Simulation summary

Compound & Space group & Theory & Remark & LO phonon at Γ [cm⁻¹] \\
\hline
scheelite WSrO$_{4}$ & I4$_{1}$/a, #88 & DFT (PBE) & the highest of several in any direction & 872 \\